DFT results

crystal	symmetry	method	result
BaBi$_2$	Cmcm	DFT-PBEsol	formation energy -0.68 eV atom⁻¹
AuO$_2$V	R$\bar{3}$m	PBE+D3(BJ)	lattice parameter a 2.812 Å; density 8.728 g/cc; ⟨d$_{NN}$⟩ 2.151 Å; shortest O–X distance (X in the first shell) 1.931 Å; maximum distance from O to its first-shell neighbors 1.931 Å